First-principles data

[HSE06] monoclinic HfO2 (space group P21/c), Si on Hf's site next to Sr on Hf's site, charge -1, spin 1/2, about C1 symmetry, nucleus: Hf with 7 O at 2.01 to 2.33 Å, 2.1 Å from the atom with the most spin (remark: this charge is never the stable one; the isotropic part lacks core polarization): hafnium-177 hyperfine interaction tensor eigenvalue closest to zero = -9.71 MHz, principal component of A(¹⁷⁷Hf) with the second-largest magnitude = -11.3 MHz, ¹⁷⁷Hf principal hyperfine coupling constant (largest in magnitude) = -12.0 MHz